Al3Ga2Zr (space group P-4m2) by TM -> ΔEf -0.3 eV per atom
Al3PAsSb (space group Cm) by GGA-PBEsol -> ΔEf -0.3 eV per atom
PbCdSe2 (space group P4/mmm) by SCAN+rVV10 -> ΔEf -0.5 eV per atom
In3Zn2AlPt3Ba3 (space group Cm) by GGA-PBEsol -> ΔEf -0.6 eV per atom
InScN2 (space group P2/m) by PET-OMAD-S (machine-learned potential) -> ΔEf -0.9 eV per atom
MnAuCsTe2 (space group Cmme) by r²SCAN+rVV10 (remark: not the ground state) -> ΔEf -0.7 eV per atom
Be2SnZn2Se5 (space group Imm2) by HSE -> ΔEf -0.7 eV per atom
Li2NaKSe2 (space group P4mm) by GGA-PBEsol -> ΔEf -1.2 eV per atom
NiZnSi (space group P42/mmc) by TM -> ΔEf -0.2 eV per atom
GaAu (space group I4_1/amd) by r²SCAN-L -> ΔEf 0.0 eV per atom
Cu4Sb (space group I4/m) by GGA-PBEsol -> ΔEf 0.1 eV per atom
Hf2TaC3 (space group P-3m1) by PET-OMat-S (machine-learned potential) -> ΔEf -0.9 eV per atom
Sn3BaTe4 (space group Cmmm) by GGA-PBEsol -> ΔEf -0.6 eV per atom
Te4O4SeS3 (space group Cm) by rVV10 -> ΔEf -0.5 eV per atom
PbBaSe2 (space group P6_3/mmc) by r²SCAN -> ΔEf -1.5 eV per atom
Mo3Nb (space group Fm-3m) by rev-vdW-DF2 -> ΔEf -0.1 eV per atom
BiSbS2F2 (space group Pmn2_1) by PET-MAD-S 1.6+D3(BJ) (machine-learned potential) -> ΔEf -1.4 eV per atom
In4P3Sb (space group P3m1) by r²SCAN -> ΔEf -0.3 eV per atom
YScInGa (space group F-43m) by r²SCAN+D3(BJ) -> ΔEf -0.6 eV per atom
Ga2Au2HfLa (space group P-6m2) by GGA-PBEsol -> ΔEf -0.7 eV per atom
GaLa5 (space group Cmmm) by PET-OMat-S (machine-learned potential) -> ΔEf -0.1 eV per atom
VScB4 (space group Immm) by HSE -> ΔEf -0.9 eV per atom
TiGa (space group P4/mmm) by GGA-PBEsol -> ΔEf -0.1 eV per atom
In2Ga5P3Sb4 (space group R3m) by LDA (remark: doubtful: it includes the strain energy of another functional's geometry) -> ΔEf -0.2 eV per atom